First-principles data

Formula	System	Functional	Remark	Soft phonon frequency for polarization along a [cm^-1]	Frequency of the b-polarised soft phonon [cm^-1]	Soft-mode frequency along the c axis [cm^-1]	Δε_soft/ε_ion along a	Proportion of the ionic dielectric response along b arising from the soft phonon	Soft-mode fraction of the ionic dielectric constant along c
anatase-based superlattice with TiO₂ and HfO₂ layers parallel to the (001) plane	alternating layers 2 and 2 cation planes thick, no external stress, P21/m structure, ideal anatase setting with a ≤ b	DFT (PBEsol)	the same calculation in r2SCAN+rVV10 missed its lab check	45	149	293	0.29	0.11	0.11
PrScO₃ (perovskite)	Pnma (No. 62), unstressed, pseudo-cubic axes ordered a ≤ b ≤ c	DFT-LDA	the same calculation in r2SCAN+rVV10 missed its lab check	160	175	175	0.50	0.28	0.28
perovskite SrSnO3	(001) film at 0% biaxial strain, space group Pnma, pseudocubic axes a ≤ b	r2SCAN+rVV10	this method missed its lab check; r2SCAN+rVV10 missed a lab check of how strain shifts anatase's soft mode	151	149	151	0.13	0.30	0.17
SrTiO₃ (perovskite, 4 f.u. cell, 1 Ba in place of Sr)	(111) film clamped to the lattice of SrRuO3, space group Pm, pseudocubic axes a ≤ b ≤ c	DFT (PBEsol)	the same calculation in r2SCAN+rVV10 missed its lab check; functionals disagree on how polar it is; for one orientation of the dopants; the cell is polar, so this may be a frozen ferroelectric's response; r2SCAN+rVV10 missed a lab check of how strain shifts anatase's soft mode; omits the quantum motion that keeps real SrTiO3 non-polar	89	97	97	0.65	0.38	0.38
16-formula-unit anatase TiO₂ cell containing 1 Y_Ti and 1 Cl_O	lowest-energy config. found, stress = 0, SG Pm, ideal anatase axes a ≤ b	r2SCAN+rVV10	this method missed its lab check; the cell is polar, so this may be a frozen ferroelectric's response	268	55	326	0.24	0.24	0.14
Ba-substituted rutile TiO₂ with interstitial hydrogen (8-f.u. supercell, 1 Ba_Ti, 2 H_i)	most stable of the configurations tested, unstressed, monoclinic Cm, axes as in ideal rutile with a ≤ b	DFT-LDA	the same calculation in r2SCAN+rVV10 missed its lab check; the rutile cell is partly reconstructed; undoped rutile TiO2 comes out much too soft	254	83	228	0.26	0.12	0.12
rutile TiO2 with 2 Al for Ti and 1 O vacancy in 8 formula units	lowest arrangement found, (101) film at -2% biaxial strain, space group P1, the ideal rutile cell's axes	DFT (PBEsol)	the same calculation in r2SCAN+rVV10 missed its lab check; r2SCAN+rVV10 missed a lab check of how strain shifts anatase's soft mode; undoped rutile TiO2 comes out much too soft	148	264	123	0.10	0.12	0.12
coherent, periodic (111) multilayer of perovskite-phase SrTiO₃ and LaAlO₃	P1 phase, stress-free 3/1 cation-layer sequence, a ≤ b ≤ c along the pseudocubic axes	DFT (PBEsol)	the same calculation in r2SCAN+rVV10 missed its lab check; the cell is polar, so this may be a frozen ferroelectric's response; omits the quantum motion that keeps real SrTiO3 non-polar	94	133	164	0.11	0.11	0.25
anatase TiO2	(101) film at +1% biaxial strain, space group C2/m, the ideal anatase cell's axes	r2SCAN+rVV10	this method missed its lab check; r2SCAN+rVV10 missed a lab check of how strain shifts anatase's soft mode	253	214	334	0.80	0.88	0.99
rutile TiO2	(101) film strained 25% of the way to the lattice of RuO2, space group P21/c, the ideal rutile cell's axes	DFT-LDA	the same calculation in r2SCAN+rVV10 missed its lab check; r2SCAN+rVV10 missed a lab check of how strain shifts anatase's soft mode; undoped rutile TiO2 comes out much too soft	128	138	128	0.52	0.96	0.52
TiO₂:Ce (rutile, 4 Ce_Ti in 8 f.u.)	one special quasirandom structure, relaxed to zero stress, P1, a ≤ b in the ideal rutile setting	r2SCAN+rVV10	this method missed its lab check; the rutile cell is partly reconstructed; the cell is polar, so this may be a frozen ferroelectric's response; undoped rutile TiO2 comes out much too soft	134	186	237	0.10	0.12	0.18
Ruddlesden-Popper phase Ca₃Ti₂O₇	(001) film at 0% biaxial strain, space group Cmc21, the ideal Ruddlesden-Popper cell's axes a ≤ b	r2SCAN+rVV10	this method missed its lab check; the cell is polar, so this may be a frozen ferroelectric's response; r2SCAN+rVV10 missed a lab check of how strain shifts anatase's soft mode	124	124	217	0.29	0.29	0.24
RP-phase Sr₂TiO₄ with 1 Hf_Ti per 4 f.u.	unstressed P4/m phase, ideal Ruddlesden-Popper setting with a ≤ b	r2SCAN+rVV10	this method missed its lab check	116	116	214	0.65	0.65	0.14
SrHfO₃ (perovskite)	(001) film, -1% epitaxial strain, P21/m structure, pseudocubic cell with a ≤ b	DFT (PBEsol)	the same calculation in r2SCAN+rVV10 missed its lab check; r2SCAN+rVV10 missed a lab check of how strain shifts anatase's soft mode	136	129	170	0.15	0.22	0.13
rutile TiO2 with 1 Ca for Ti and 2 F for O in 8 formula units	lowest arrangement found, stress-free, space group P1, the ideal rutile cell's axes a ≤ b	r2SCAN+rVV10	this method missed its lab check; undoped rutile TiO2 comes out much too soft	144	82	134	0.17	0.12	0.27
(Al, P) co-doped rutile TiO₂ with 1 Al and 1 P on Ti sites in 8 formula units	lowest-energy configuration found, relaxed to zero stress, space group P1, parent rutile axes with a ≤ b	DFT (PBEsol)	the same calculation in r2SCAN+rVV10 missed its lab check; the cell is polar, so this may be a frozen ferroelectric's response; undoped rutile TiO2 comes out much too soft	99	99	147	0.20	0.10	0.25